First-principles data

tetragonal CsCrF3 (space group I4/mcm) / DFT-r2SCAN / formation energy -2.9 eV per atom
tetragonal Ba3NiO5 (space group I4/mcm) / DFT-HSE06 / band gap by HSE06 0.27 eV